We ran r2SCAN on CaRhPdGa2 (I-4m2) (remark: metallic, and in good metals electrons carry most of the heat) and found that its bulk modulus divided by modulus of rigidity is 2.34, its longitudinal sound velocity is 4.63 km/s, its transverse sound velocity is 2.42 km/s, its Debye-averaged speed of sound is 2.70 km/s, its Debye temperature is 305 K and its theoretical minimum κL is 0.76 W/m·K. We ran r2SCAN on RbKTiO3 (P21/m) and found that its formation energy relative to the convex hull is 0.0 meV per atom, its cohesive energy is 5.11 eV/atom and its mass density is 3.67 g/cm^3. When AmCu2 (P6/mmm) is calculated with r2SCAN, the (ρλ)_max (worst transport axis) is 25.3 ×10⁻¹⁶ Ω m². We ran r2SCAN on Nb3Rh3Pd2 (Pmmm) and found that its perceptual lightness L* is 85, its a* is 0.00, its b* is 4 and its chroma in the CIE L*a*b* colour space is 4.